First-principles data

At the GGA-PBEsol level, tetragonal RbLaTi₂S₆ [P4/mmm] shows a mean density of states in a window of roughly ±0.2 eV centred on EF of 0.222 states/eV per atom.
According to AM05, orthorhombic LiCaCu₄ [Cmmm] (+1.5% biaxial (100) strain at constant perpendicular cell length) has a mean density of states in a window of roughly ±0.2 eV centred on EF of 0.396 states/eV per atom, a strain energy of 2.796 meV atom⁻¹ and an average in-plane stress (σxx + σyy)/2 (tensile > 0) of 1.882 GPa.
According to GGA-PBEsol, hcp Fe [P63/mmc] (+3% uniaxial strain along [11-20], other dimensions held) (remark: doubtful) has a mean density of states in a window of roughly ±0.2 eV centred on EF of 1.291 states/eV per atom and a mean Fermi velocity ⟨vF⟩ of 3.491 10⁵ m/s.
At the WC level, HfVMo2N4 [Pmm2] shows a mean density of states in a window of roughly ±0.2 eV centred on EF of 0.322 states/eV per atom.
At the GGA-PBE level, orthorhombic CuInF₄ [Cmmm] (under +5.4% shear between [010] and [100]) (remark: doubtful) shows a mean density of states in a window of roughly ±0.2 eV centred on EF of 0.251 states/eV per atom and a spin polarization near EF of -73.36 %.
According to RPBE, orthorhombic TaWMo₂P₄ [Pmm2] (biaxial ε∥ = +0.8%, (001) plane) has a mean density of states in a window of roughly ±0.2 eV centred on EF of 0.392 states/eV per atom, a strain energy of 2.572 meV atom⁻¹ and an average in-plane stress (σxx + σyy)/2 (tensile > 0) of 3.324 GPa.
According to vdW-DF-cx, trigonal NbMoS₂Se₂ [P3m1] has a mean density of states in a window of roughly ±0.2 eV centred on EF of 0.471 states/eV per atom.
At the GGA-PBE level, cubic NbW₇ [Im3̄m] (using the NbAg₇ cell parameters) shows a mean density of states in a window of roughly ±0.2 eV centred on EF of 0.466 states/eV per atom.
According to DFT-LDA, trigonal NbMo₂CrN₄ [P3̄m1] has a mean density of states in a window of roughly ±0.2 eV centred on EF of 0.430 states/eV per atom.
At the GGA-PBEsol level, trigonal MgCo₃O₄ [P3m1] shows a mean density of states in a window of roughly ±0.2 eV centred on EF of 0.896 states/eV per atom and a largest on-site spin moment of 2.482 μB.
At the RPBE level, tetragonal Al₂Rh [P4/mmm] shows a mean density of states in a window of roughly ±0.2 eV centred on EF of 0.433 states/eV per atom and a mean Fermi velocity ⟨vF⟩ of 7.105 10⁵ m/s.
At the r²SCAN level, a 2D sheet of Hf₃TaS₃Se₅ shows a mean density of states in a window of roughly ±0.2 eV centred on EF of 0.274 states/eV per atom.